Simulation summary

We ran PBE0-D3(BJ)//ωB97X-D3(BJ) on ion-pair production in the gas phase (e + YFCl$_2$ → YFCl⁺ + Cl⁻ + e) (remark: not checked against measurements) and found that its 0 K thermochemical threshold energy is 8.23 eV.
When the gas-phase dissociative electron attachment e⁻ + AlMe2(OiPr) → AlMe2⁻ + OiPr is calculated with r2SCAN-D4//ωB97X-D3(BJ) (remark: not checked against measurements), the 0 K thermochemical threshold energy is 4.08 eV.
We ran CCSD(T)//ωB97X-D3(BJ) on electron-attachment-induced SH loss from gas-phase AsH$_2$(SH) giving AsH$_2$⁻ (remark: not checked against measurements) and found that its 0 K thermochemical threshold energy is 1.28 eV.
When the gas-phase dissociative ionization e⁻ + SeCl(NHMe) → Se(NHMe) + Cl⁺ + 2 e⁻ is calculated with B2GP-PLYP-D3(BJ)//ωB97X-D3(BJ) (remark: not checked against measurements), the 0 K thermochemical threshold energy is 15.38 eV.